Relaxed structures from a DFT study of N on O's site near the interface of amorphous HfO2 on amorphous SiO2

They can include metastable forms and reference structures, such as a clean host or a free molecule. Learned potentials proposed many of the starting structures, and made any amorphous part.

A periodic cell (Hf80NO299Si70, net moment 1 μB), relaxed in HSE06:
450
Lattice="11 11 0 -11 11 0 0 0 24.3671" pbc="T T T"
Hf -2.976 7.364 0.147
O -3.965 14.659 0.093
O 7.034 14.652 0.073
Hf -2.969 18.346 0.119
Hf 3.373 10.782 0.219
Si -3.005 13.338 0.172
Si 8.047 13.375 0.179
Hf -7.782 10.744 0.269
O 0.795 19.608 0.431
O 1.156 3.286 0.551
O 0.827 8.802 0.609
O 1.214 14.276 0.558
Hf -6.684 7.614 0.893
Hf 4.34 7.6 0.927
O -3.978 12.212 0.897
O 7.12 12.232 0.921
O -1.684 13.777 1.044
O -1.652 2.83 1.074
Hf -0.385 4.691 1.134
Hf -0.409 15.62 1.117
O 6.265 8.051 1.213
Hf -0.214 21.195 1.186
O -4.777 8.025 1.251
O -9.51 11.268 1.328
O 1.727 11.281 1.313
O -2.277 5.751 1.378
Hf -0.112 10.48 1.444
O -2.275 16.766 1.355
O -1.95 19.696 1.395
O -2.022 8.646 1.476
Hf -3.71 10.057 1.527
Hf 7.327 10.106 1.479
O -7.636 9.267 1.866
O 3.558 9.327 1.86
O -7.091 11.853 1.886
O 4.048 11.929 1.854
O -1.975 11.138 1.992
O 9.186 11.172 1.99
Hf 2.286 13.141 2.057
Hf -8.756 13.193 2.091
O 0.56 6.02 2.312
O 0.607 16.879 2.302
O -6.749 14.298 2.407
O 3.395 6.738 2.482
O 4.166 14.392 2.502
O 3.427 17.707 2.461
Hf -5.327 12.886 2.628
Hf 5.691 12.974 2.672
O -5.212 10.755 2.882
O 5.906 10.847 2.91
O 0.171 12.353 2.879
O -3.62 13.941 2.904
O 0.222 20.06 2.93
O 0.204 9.164 3.042
O 7.455 13.968 2.959
Hf -3.174 15.911 3.035
O 0.34 1.847 3.107
Hf -1.672 1.911 3.109
Hf -3.085 4.94 3.095
Hf -1.738 12.887 3.106
O 1.936 3.914 3.19
O -1.143 4.171 3.232
O -1.215 15.123 3.175
Hf 1.642 18.593 3.244
Hf 1.638 7.677 3.279
O 7.628 9.219 3.302
O -3.405 9.245 3.407
O 1.492 14.463 3.391
O -5.015 5.497 3.494
Hf -1.641 8.324 3.501
Hf -7.357 10.466 3.506
Hf 3.762 10.502 3.493
O -5.097 16.456 3.463
Hf -1.628 19.277 3.465
Hf 3.822 4.957 3.553
Hf 4.015 16.098 3.652
O 2.589 12.069 3.909
O -8.416 12.116 3.975
O -2.711 6.679 4.147
O -2.729 17.637 4.097
Hf 0.418 5.058 4.315
Hf 0.345 15.978 4.319
O 2.789 8.844 4.45
O -2.783 11.622 4.393
O 8.289 11.598 4.372
O -0.074 7.139 4.524
O -8.267 8.768 4.464
O -0.096 18.088 4.486
O -5.548 12.634 4.606
O 5.401 12.747 4.599
O 2.189 16.969 4.574
O 2.202 6.081 4.66
Hf 6.724 10.169 4.834
Hf -4.385 10.246 4.853
Hf 1.147 13.005 4.989
Hf 1.113 1.938 5.112
O -0.976 13.368 5.139
O -1.005 2.33 5.235
O -6.386 10.235 5.208
O 4.74 10.239 5.189
O -3.378 4.461 5.332
O -7.049 14.927 5.307
O 3.885 14.918 5.3
O -3.413 15.412 5.281
O 6.179 8.248 5.357
O -4.869 8.292 5.396
O -1.645 9.032 5.443
Hf -4.446 17.287 5.39
O -1.708 19.995 5.386
Hf -4.388 6.358 5.453
O 4.548 17.324 5.519
O 4.543 6.341 5.623
O 1.325 3.878 5.704
O 0.326 11.19 5.671
O -10.675 11.158 5.789
O 1.275 14.903 5.809
O -0.809 5.304 6.04
O -0.871 16.267 6.013
Hf -6.876 8.409 6.134
Hf 4.181 8.428 6.142
Hf -1.743 11.312 6.099
Hf 9.237 11.39 6.141
Hf -6.501 13.2 6.274
Hf 4.48 13.244 6.306
Hf -1.148 18.262 6.347
Hf -1.071 7.309 6.407
Hf -1.989 3.68 6.502
Hf -2.039 14.633 6.476
Hf 2.83 5.227 6.589
O 2.463 12.69 6.602
Hf 2.754 16.18 6.566
O -3.648 10.628 6.703
O 7.349 10.687 6.692
O -8.499 12.686 6.664
O -3.017 6.741 6.981
O -3.07 17.672 6.971
O -2.565 12.81 7.148
O 0.588 8.089 7.216
O 2.91 9.838 7.204
Hf 0.961 10.108 7.19
O 8.397 12.88 7.18
O 0.498 19.011 7.191
O -8.181 9.793 7.29
O 3.13 18.05 7.402
Hf 0.855 21.03 7.351
O 3.21 7.075 7.505
O -6.056 11.592 7.507
O 4.954 11.63 7.485
O -4.996 13.863 7.511
O 5.966 13.931 7.558
O -1.073 10.336 7.783
O 9.832 10.367 7.825
O 3.481 3.743 7.944
O -5.916 8.748 7.894
O 5.137 8.783 7.894
O 3.459 14.73 7.921
O 0.098 3.037 8.008
O 1.292 5.533 7.987
O 0.048 14 8.045
O 1.263 16.493 8.011
Hf -4.166 11.946 8.223
Hf 6.81 12.013 8.23
O -5.293 5.781 8.285
O -2.174 4.291 8.425
O 5.656 5.748 8.376
O -2.198 15.272 8.386
Hf 1.892 2.283 8.543
Hf 1.865 13.278 8.504
O 1.063 11.406 8.714
O -10.014 11.457 8.782
Hf -3.263 6.048 8.915
Hf 1.753 7.376 8.948
Hf -6.954 10.402 8.92
Hf 4.059 10.446 8.903
Hf -3.283 17.024 8.925
Hf 1.754 18.337 8.9
O -1.252 6.597 9.05
O -1.276 17.55 9.106
Hf -0.175 4.658 9.162
Hf -5.772 14.874 9.16
Hf 5.17 14.962 9.188
Hf -0.207 15.634 9.17
Hf 4.84 7.445 9.342
Hf -6.128 7.427 9.37
O -7.56 12.363 9.532
O 3.436 12.392 9.503
O -7.819 8.633 9.618
O 3.162 8.741 9.573
O -4.903 10.439 9.565
O 6.117 10.494 9.562
O -2.512 12.043 9.64
O 0.45 19.911 9.585
O 0.437 8.889 9.719
O 8.477 12.132 9.657
O -4.079 7.624 9.803
O 6.91 7.622 9.798
Hf -0.794 10.739 9.751
Hf 10.13 10.843 9.791
O -4.94 13.149 10.023
O 6.03 13.217 10.034
O 3.437 17.085 9.953
O 3.308 6.282 10.074
O -4.063 4.602 10.174
O -4.037 15.534 10.175
O 1.439 3.561 10.309
O 1.412 14.562 10.271
O 0.811 6.152 10.465
O 0.892 17.202 10.492
O 9.059 9.309 10.643
Hf -2.965 13.825 10.583
Hf 8.031 13.915 10.591
O -1.945 9.283 10.67
O -1.121 3.736 10.847
O -1.148 14.712 10.84
Hf -0.652 18.66 10.831
Hf -0.684 7.608 10.861
Hf -3.946 9.373 10.978
Hf 7.045 9.383 10.96
N -7.033 14.796 10.953
O 4.038 14.774 10.952
O -0.114 11.939 11.113
O -0.184 0.96 11.214
O -5.904 8.376 11.307
O 5.091 8.423 11.272
O -7.094 10.645 11.305
O 3.946 10.71 11.298
Hf 4.221 12.769 11.41
Hf 2.474 5.213 11.533
Hf -6.827 12.716 11.457
Hf 2.539 16.098 11.463
O -2.169 6.581 11.795
O -2.105 17.645 11.823
Hf 0.297 2.684 11.912
Hf 0.287 13.662 11.858
Si -6.835 9.351 12.23
Si 4.171 9.398 12.204
O -3.723 10.885 12.185
O 7.302 10.89 12.182
O -8.637 12.914 12.398
O 2.405 12.994 12.358
O 7.93 13.421 12.447
O 0.354 7.65 12.528
O -3.072 13.392 12.457
O 0.311 18.882 12.518
O -3.784 8.196 12.944
O 2.868 8.784 12.934
O -5.533 12.66 12.915
O 5.48 12.66 12.904
O 0.948 4.425 13.046
O 7.204 8.206 12.95
O -8.107 8.747 13.023
O 1.003 15.394 12.954
O 3.462 5.977 13.074
Si -3.99 12.197 13.067
Si 7.023 12.211 13.055
O 3.454 16.895 13.05
Si -2.69 6.993 13.242
Si -2.658 18.05 13.261
O -5.819 9.749 13.463
O 5.175 9.761 13.457
O 0.318 2.015 13.822
Si 1.84 12.498 13.833
O 0.324 12.996 13.756
O 1.912 10.922 13.935
Si -9.189 12.452 13.891
O -9.143 10.875 14.001
O -3.364 5.801 14.086
Si 0.012 7.554 14.087
Si -4.846 8.66 14.139
O -3.319 16.846 14.1
Si 0.015 18.613 14.069
O -1.597 7.724 14.189
Si 6.166 8.704 14.156
O -1.363 15.177 14.246
O -1.59 18.786 14.234
Si 2.207 9.407 14.292
Si 4.315 6.098 14.427
O -5.646 7.299 14.399
Si -8.766 9.381 14.378
Si 0.226 15.586 14.41
Si 4.308 17.038 14.404
O -1.384 4.21 14.465
Si 0.216 4.595 14.534
O 5.363 7.356 14.498
O -3.568 11.907 14.596
O 7.449 11.942 14.59
O -5.937 15.668 14.622
O 0.401 17.168 14.636
O 5.021 15.597 14.662
O 0.401 6.175 14.804
O 0.846 8.726 14.8
O 2.786 13.167 14.929
O 0.903 19.658 14.903
O -8.187 13.094 14.957
Si -2.606 15.787 15.103
Si -2.686 4.841 15.211
O -3.935 9.355 15.277
O 7.114 9.411 15.262
O 3.255 9.323 15.506
O -7.71 9.364 15.597
Si 7.774 10.857 15.717
O -3.772 14.839 15.73
O -3.823 3.84 15.814
O 3.456 6.31 15.801
Si -3.373 10.829 15.757
O 0.7 14.92 15.804
O 3.528 17.343 15.81
O 0.742 3.903 15.895
Si 5.557 14.88 16.021
Si -5.38 14.954 15.967
O 9.352 10.937 16.124
O -1.845 10.89 16.31
O 4.917 13.411 16.318
O -6.002 13.489 16.254
O -2.134 5.74 16.437
Si -7.527 13.004 16.423
Si 3.355 12.99 16.427
O -1.891 16.497 16.361
O 0.241 12.48 16.822
O 0.434 1.419 16.861
Si 3.388 9.95 16.978
O -4.279 11.231 17.025
O -7.71 11.539 17.041
O 3.022 11.51 16.953
Si -7.636 9.946 17.095
O 7.087 11.24 17.117
Si 0.852 13.978 17.102
Si 0.985 2.94 17.163
O -5.913 15.847 17.231
Si 4.313 17.225 17.231
Si 4.157 6.186 17.259
O 4.993 15.747 17.283
O 2.586 2.945 17.397
O -5.384 7.177 17.386
O 4.913 9.934 17.385
Si 10.102 11.641 17.39
O 2.447 13.926 17.39
Si -1.027 11.69 17.465
O 5.193 7.382 17.592
O -6.223 9.617 17.746
Si -2.123 16.745 17.927
Si -2.02 5.779 18.038
O 2.527 9.067 18.006
O -8.678 9.184 18.062
Si 6.22 10.376 18.14
O -3.458 17.564 18.117
O -1.743 1.782 18.197
Si -4.856 10.299 18.186
O -1.909 12.837 18.222
O 3.03 6.414 18.401
O 0.102 14.503 18.447
O 3.276 17.657 18.386
O 0.275 3.408 18.543
O -0.667 6.53 18.493
O -3.912 9.033 18.529
O 10.408 10.52 18.52
O -0.883 17.587 18.487
O -2.169 4.295 18.622
O 6.943 9.018 18.641
O -0.597 10.661 18.642
O -3.207 6.569 18.723
Si -4.465 7.517 18.67
Si 6.399 7.501 18.655
O -2.343 15.367 18.727
Si -1.235 3.073 19.039
Si -1.37 14.134 19.039
Si 2.657 7.861 19.079
Si 2.594 18.954 19.094
O 5.951 11.286 19.431
O -5.06 11.196 19.493
O 1.2 18.496 19.675
O 1.256 7.702 19.797
Si -0.275 7.265 19.877
Si -0.351 18.215 19.861
Si 9.914 10.206 20.032
O 5.968 7.036 20.149
O -5.222 7.243 20.063
Si -1.106 10.226 20.122
O 3.737 8.326 20.206
O -1.118 8.616 20.182
O -1.098 19.607 20.228
O -7.486 8.46 20.344
O 8.438 10.789 20.317
O -2.593 10.77 20.425
Si 7.021 11.497 20.611
O -1.345 2.88 20.654
Si -4.014 11.482 20.674
O -1.392 13.891 20.651
O -3.848 13.072 20.783
O 7.197 13.077 20.802
O -0.486 6.22 21.102
Si 4.771 7.497 21.14
Si -6.353 7.61 21.139
O -0.575 17.147 21.064
O -0.066 21.924 21.074
O -0.122 10.881 21.234
Si -2.651 2.853 21.617
Si -2.699 13.841 21.613
O 3.945 6.244 21.736
O 3.919 17.285 21.711
O 6.372 10.887 21.941
O -3.213 4.313 22.003
O -4.684 10.945 22.027
O -3.25 15.301 22.008
O 5.435 8.444 22.296
O -5.612 8.481 22.302
O 1.024 18.494 22.493
O 0.976 1.849 22.584
Si -10.579 11.312 22.555
O 1.01 12.886 22.581
Si -0.341 17.559 22.616
Si -0.335 6.64 22.661
O 1.01 7.591 22.653
Si 0.442 11.353 22.664
O -5.831 15.184 22.728
O 5.193 15.223 22.677
O 2.575 4.091 22.791
O 2.595 15.125 22.771
Si 3.855 5.117 22.913
O -9.283 10.265 22.907
Si 3.875 16.149 22.876
Si -4.913 9.744 23.043
Si 6.171 9.714 22.992
O 1.757 10.32 22.977
O -2.489 13.031 23.019
O 8.581 13.066 23.033
O -1.607 7.471 23.14
O -1.579 18.422 23.13
Si -4.319 4.613 23.159
Si -4.34 15.599 23.177
Si 1.609 19.637 23.432
Si 1.924 2.794 23.521
Si 1.979 13.817 23.505
O -4.236 6.136 23.594
Si 1.6 8.731 23.59
O -4.255 17.132 23.588
O -0.183 5.398 23.692
O 10.402 10.944 23.72
O -0.18 16.335 23.665
O -7.824 8.595 23.814
O 7.539 9.346 23.78
O -3.545 9.356 23.828
O 3.197 8.631 23.879
O -0.503 11.091 23.915
O 3.111 12.824 24.108
O 5.31 10.32 24.232
O -7.976 12.79 24.165
O 3.901 5.911 24.31
O -5.837 10.283 24.266
O 3.928 16.924 24.284

A periodic cell (Hf80NO299Si70, charge -1), relaxed in HSE06:
450
Lattice="11 11 0 -11 11 0 0 0 24.3671" pbc="T T T"
O -3.962 14.658 0.082
O 7.029 14.658 0.06
Hf -2.972 18.347 0.111
Hf -2.982 7.352 0.17
Hf 3.38 10.792 0.221
Si -3.011 13.332 0.172
Si 8.04 13.385 0.184
Hf -7.784 10.752 0.277
O 0.788 19.617 0.424
O 1.153 3.288 0.547
O 0.85 8.814 0.629
O 1.221 14.277 0.552
Hf -6.691 7.619 0.893
Hf 4.338 7.602 0.924
O -3.983 12.21 0.9
O 7.114 12.247 0.931
O -1.689 13.771 1.041
O -1.659 2.835 1.079
Hf -0.399 4.689 1.148
Hf -0.412 15.613 1.113
O 6.263 8.046 1.191
Hf -0.219 21.21 1.175
O -4.784 8.011 1.25
O -9.517 11.283 1.309
O 1.733 11.304 1.299
O -2.292 5.77 1.44
O -2.279 16.782 1.367
O -1.952 19.709 1.37
O -2.027 8.653 1.471
Hf -3.719 10.058 1.529
Hf 7.317 10.118 1.467
Hf -0.108 10.501 1.458
O -7.654 9.269 1.874
O 3.567 9.341 1.853
O -7.094 11.853 1.893
O 4.058 11.944 1.853
O -1.986 11.131 1.992
O 9.179 11.175 1.982
Hf -8.759 13.198 2.099
Hf 2.303 13.155 2.056
O 0.567 6.016 2.294
O 0.614 16.872 2.278
O -6.746 14.298 2.416
O 3.399 6.744 2.476
O 4.171 14.409 2.513
O 3.436 17.711 2.463
Hf -5.336 12.885 2.669
Hf 5.695 12.99 2.698
O -5.221 10.748 2.899
O 5.903 10.856 2.914
O 0.15 12.324 2.874
O -3.628 13.95 2.908
O 0.216 20.076 2.914
O 0.196 9.174 3.036
O 7.457 13.992 2.984
Hf -1.681 1.916 3.116
O 0.334 1.852 3.104
Hf -1.754 12.877 3.108
Hf -3.172 15.918 3.054
O 1.943 3.926 3.172
O -1.128 4.166 3.243
Hf -3.066 4.963 3.2
O -1.217 15.118 3.163
Hf 1.639 18.606 3.232
Hf 1.633 7.685 3.26
O 7.602 9.201 3.269
O -3.43 9.216 3.397
O 1.469 14.447 3.379
Hf -1.64 19.288 3.428
Hf -1.652 8.322 3.488
Hf -7.355 10.465 3.517
Hf 3.765 10.507 3.494
O -5.09 16.468 3.472
Hf 3.826 4.96 3.563
O -4.995 5.497 3.584
Hf 4.032 16.12 3.674
O 2.578 12.068 3.897
O -8.44 12.097 3.968
O -2.711 17.645 4.128
Hf 0.438 5.058 4.308
O -2.682 6.693 4.254
Hf 0.346 15.977 4.296
O 2.786 8.846 4.436
O -2.807 11.613 4.388
O 8.269 11.593 4.354
O -0.101 18.099 4.439
O -0.063 7.145 4.485
O -8.28 8.768 4.467
O -5.591 12.635 4.628
O 5.381 12.758 4.613
O 2.179 16.971 4.56
O 2.208 6.082 4.654
Hf 6.72 10.149 4.828
Hf -4.389 10.203 4.868
Hf 1.137 12.99 4.988
Hf 1.101 1.912 5.122
O -0.985 13.348 5.127
O -1.013 2.306 5.236
O -6.39 10.21 5.224
O 4.739 10.228 5.186
O -7.056 14.918 5.299
O 3.864 14.915 5.296
O -3.41 15.41 5.28
O -1.751 20.018 5.341
O -3.32 4.467 5.406
O -4.873 8.249 5.427
O 6.173 8.232 5.354
O -1.635 9.071 5.405
Hf -4.452 17.275 5.414
O 4.514 17.318 5.529
Hf -4.409 6.308 5.603
O 4.543 6.325 5.626
O 1.326 3.86 5.686
O 0.323 11.183 5.684
O -10.71 11.141 5.79
O 1.256 14.896 5.793
O -0.774 5.318 6.039
O -0.877 16.269 5.964
Hf -6.889 8.391 6.141
Hf 4.169 8.415 6.14
Hf -1.755 11.303 6.095
Hf 9.197 11.388 6.136
Hf -1.07 7.318 6.348
Hf -6.519 13.208 6.333
Hf 4.467 13.259 6.332
Hf -1.188 18.264 6.27
Hf -2.028 14.623 6.469
Hf -1.895 3.661 6.571
Hf 2.827 5.208 6.595
O 2.449 12.686 6.6
Hf 2.727 16.165 6.559
O -3.659 10.623 6.7
O 7.308 10.706 6.68
O -8.532 12.656 6.674
O -2.955 6.801 7.016
O -3.056 17.682 6.978
O -2.566 12.807 7.149
O 0.575 8.058 7.208
O 2.895 9.821 7.208
Hf 0.94 10.077 7.198
O 8.364 12.887 7.172
O 0.427 19.032 7.153
O -8.254 9.729 7.392
O 3.105 18.034 7.381
Hf 0.79 21.063 7.392
O 3.192 7.066 7.479
O -6.087 11.564 7.539
O 4.93 11.628 7.486
O -5.005 13.841 7.532
O 5.918 13.953 7.592
O -1.093 10.312 7.778
O 9.761 10.367 7.827
O 3.49 3.707 7.911
O -5.939 8.733 7.892
O 5.135 8.77 7.886
O 3.424 14.721 7.916
O 0.042 3.081 7.953
O 1.308 5.494 8.013
O 0.054 14.003 8.037
O 1.234 16.518 7.993
O -5.201 5.806 8.118
Hf -4.186 11.951 8.23
Hf 6.772 12.051 8.236
O -2.153 15.308 8.346
O 5.683 5.752 8.388
O -2.206 4.267 8.483
Hf 1.857 13.25 8.504
Hf 1.865 2.304 8.555
O 1.034 11.391 8.706
O -10.14 11.534 8.781
Hf 1.699 18.406 8.794
Hf -3.235 6.057 8.914
Hf 4.051 10.42 8.902
Hf -3.264 17.011 8.939
Hf 1.763 7.342 8.956
Hf -6.956 10.37 8.974
O -1.238 6.556 9.118
Hf -0.179 4.658 9.214
Hf 5.102 15.054 9.233
Hf -0.195 15.628 9.174
O -1.249 17.527 9.197
Hf 4.863 7.431 9.345
Hf -5.798 14.891 9.257
Hf -6.085 7.398 9.367
O -7.645 12.295 9.515
O 3.406 12.35 9.507
O 0.444 19.963 9.537
O 3.175 8.707 9.578
O -4.889 10.412 9.561
O 6.111 10.499 9.567
O -2.512 12.023 9.64
O -7.805 8.499 9.666
O 0.448 8.873 9.703
Hf -0.806 10.725 9.748
O 8.435 12.192 9.661
O -4.057 7.617 9.81
O 6.933 7.622 9.804
Hf 10.058 10.904 9.799
O 3.749 16.832 9.903
O 3.351 6.232 10.025
O -4.937 13.119 10.014
O 5.982 13.252 10.044
O -4.136 4.669 10.193
O -3.975 15.515 10.168
O 1.344 3.515 10.286
O 1.419 14.574 10.262
O 0.852 6.147 10.49
O 1.042 17.285 10.466
O 9.062 9.312 10.643
Hf -2.976 13.788 10.615
Hf 7.973 13.976 10.594
O -1.928 9.266 10.68
O -1.146 14.684 10.834
Hf -0.612 18.698 10.836
O -1.167 3.747 10.886
Hf -0.642 7.598 10.892
N -6.954 14.769 10.945
Hf -3.929 9.373 10.985
Hf 7.044 9.378 10.964
O 4.008 14.699 11.027
O -0.123 11.933 11.107
O -0.246 0.936 11.27
O -5.871 8.364 11.308
O 5.105 8.39 11.284
O -7.082 10.623 11.259
O 3.94 10.663 11.292
Hf 4.226 12.72 11.409
Hf -6.853 12.796 11.422
Hf 2.585 16.1 11.445
Hf 2.617 5.087 11.487
O -2.125 6.582 11.844
Hf 0.306 13.651 11.845
Hf 0.251 2.677 11.935
O -2.038 17.668 11.856
Si -6.815 9.353 12.208
Si 4.176 9.365 12.21
O -3.71 10.887 12.189
O 7.326 10.897 12.168
O -8.673 12.913 12.383
O 2.39 12.918 12.354
O 7.885 13.447 12.446
O -3.123 13.397 12.488
O 0.339 18.919 12.527
O 0.347 7.725 12.574
O -5.584 12.614 12.919
O 5.466 12.613 12.921
O 1.037 15.39 12.932
O -3.756 8.2 12.966
O 7.236 8.212 12.957
O -8.08 8.748 13.015
O 2.878 8.774 12.963
Si 7.021 12.207 13.05
O 3.473 16.91 13.034
O 0.96 4.374 13.058
O 3.468 5.976 13.065
Si -4.043 12.186 13.076
Si -2.663 7 13.281
Si -2.615 18.071 13.281
O -5.802 9.749 13.448
O 5.197 9.75 13.444
O 0.304 1.981 13.844
Si 1.814 12.456 13.83
O 0.316 13.013 13.754
Si -9.192 12.448 13.882
O -9.115 10.872 14.014
O 1.808 10.879 13.955
O -3.352 5.803 14.11
Si 0.023 7.542 14.127
Si -4.839 8.663 14.138
O -3.286 16.87 14.118
Si 0.048 18.624 14.074
Si 6.181 8.695 14.154
O -1.346 15.182 14.227
O -1.586 7.72 14.254
Si 2.204 9.387 14.316
O -1.555 18.811 14.261
Si 4.322 6.093 14.406
O -5.634 7.299 14.398
Si -8.728 9.378 14.373
Si 0.247 15.581 14.384
Si 4.32 17.043 14.393
O -1.384 4.179 14.464
Si 0.223 4.559 14.528
O 5.377 7.351 14.492
O -3.61 11.902 14.607
O 7.469 11.936 14.581
O -5.918 15.67 14.613
O 0.42 17.163 14.608
O 5.022 15.595 14.653
O 0.4 6.139 14.795
O 0.891 8.66 14.887
O -8.189 13.106 14.945
O 2.778 13.102 14.927
O 0.953 19.645 14.918
Si -2.583 15.785 15.098
Si -2.676 4.821 15.214
O -3.948 9.355 15.296
O 7.119 9.407 15.268
O 3.287 9.369 15.504
O -7.665 9.354 15.589
Si 7.782 10.854 15.711
O -3.754 14.841 15.721
O -3.826 3.829 15.815
O 3.471 6.309 15.79
Si -3.387 10.832 15.765
O 0.712 14.922 15.786
O 3.532 17.342 15.797
O 0.732 3.884 15.909
Si 5.554 14.875 16.011
Si -5.363 14.955 15.952
O 9.358 10.93 16.129
O -5.991 13.493 16.241
O -1.853 10.901 16.305
O 4.91 13.409 16.306
O -2.114 5.702 16.449
Si -7.517 13.005 16.402
Si 3.351 12.978 16.427
O -1.859 16.473 16.365
O 0.237 12.485 16.815
O 0.449 1.399 16.878
Si 3.395 9.956 16.992
O -7.688 11.536 17.017
O 3.027 11.515 17.006
Si -7.618 9.944 17.083
O -4.273 11.229 17.051
O 7.088 11.245 17.108
Si 0.851 13.984 17.087
Si 0.995 2.923 17.169
Si 4.173 6.183 17.244
O -5.893 15.847 17.221
Si 4.312 17.223 17.22
O 4.989 15.744 17.274
O 2.598 2.933 17.393
O -5.384 7.173 17.383
O 4.917 9.93 17.406
Si 10.11 11.629 17.394
O 2.446 13.934 17.374
Si -1.032 11.697 17.459
O 5.203 7.383 17.585
O -6.22 9.611 17.765
Si -2.111 16.744 17.924
Si -2.011 5.761 18.048
O 2.527 9.051 17.997
O -8.674 9.186 18.042
Si 6.234 10.377 18.138
O -3.448 17.566 18.094
O -1.731 1.772 18.207
Si -4.851 10.288 18.203
O -1.91 12.846 18.218
O 3.045 6.404 18.39
O 0.102 14.511 18.433
O 3.272 17.657 18.372
O -0.666 6.523 18.505
O -3.906 9.02 18.536
O 10.403 10.501 18.521
O -0.878 17.593 18.486
O 0.292 3.389 18.556
Si 6.412 7.503 18.643
O 6.961 9.019 18.633
O -0.602 10.67 18.639
O -2.154 4.283 18.651
O -3.209 6.551 18.715
Si -4.463 7.504 18.667
O -2.338 15.376 18.741
Si -1.366 14.139 19.037
Si -1.218 3.058 19.053
Si 2.666 7.846 19.069
Si 2.597 18.96 19.077
O 5.968 11.29 19.427
O -5.06 11.174 19.516
O 1.204 18.51 19.668
O 1.27 7.68 19.799
Si -0.265 7.261 19.884
Si -0.344 18.216 19.861
Si 9.918 10.2 20.038
O 5.985 7.039 20.139
O -5.222 7.229 20.06
Si -1.099 10.229 20.122
O 3.748 8.32 20.192
O -1.098 8.62 20.18
O -1.095 19.603 20.241
O -7.48 8.464 20.326
O 8.444 10.784 20.332
O -2.589 10.76 20.434
Si 7.028 11.498 20.614
O -1.383 13.886 20.648
O -1.329 2.863 20.668
Si -4.008 11.474 20.688
O -3.838 13.066 20.777
O 7.208 13.077 20.802
O -0.488 6.227 21.115
Si 4.782 7.495 21.129
Si -6.354 7.613 21.13
O -0.561 17.143 21.059
O -0.054 21.927 21.064
O -0.117 10.888 21.233
Si -2.641 2.85 21.622
Si -2.691 13.835 21.611
O 3.956 6.241 21.723
O 3.911 17.296 21.707
O 6.363 10.892 21.936
O -3.205 4.313 21.994
O -4.674 10.955 22.049
O -3.245 15.296 21.997
O 5.438 8.447 22.285
O -5.614 8.492 22.288
Si -10.572 11.316 22.547
O 1.027 18.492 22.494
O 0.985 1.852 22.58
O 1.014 12.887 22.581
Si -0.339 17.557 22.614
Si -0.347 6.646 22.676
O 1.002 7.593 22.674
Si 0.444 11.354 22.667
O -5.826 15.182 22.717
O 5.195 15.234 22.658
O 2.578 4.095 22.789
O 2.597 15.13 22.765
Si 3.862 5.118 22.904
O -9.28 10.267 22.9
Si 3.876 16.157 22.869
Si 6.172 9.716 22.986
O 1.759 10.321 22.976
O -2.489 13.026 23.017
O 8.579 13.067 23.04
Si -4.316 4.617 23.146
Si -4.914 9.741 23.05
O -1.578 18.419 23.121
O -1.616 7.479 23.152
Si -4.335 15.596 23.165
Si 1.608 19.642 23.429
Si 1.928 2.798 23.523
Si 1.987 13.819 23.501
O -4.23 6.139 23.579
Si 1.604 8.737 23.6
O -4.246 17.13 23.568
O -0.211 5.398 23.702
O 10.399 10.95 23.703
O -0.187 16.328 23.659
O -7.827 8.6 23.814
O -3.55 9.347 23.836
O 7.542 9.349 23.766
O 3.204 8.636 23.873
O -0.501 11.089 23.916
O 3.128 12.832 24.092
O 5.32 10.325 24.232
O -7.968 12.796 24.16
O 3.91 5.915 24.298
O -5.839 10.27 24.277
O 3.932 16.929 24.279
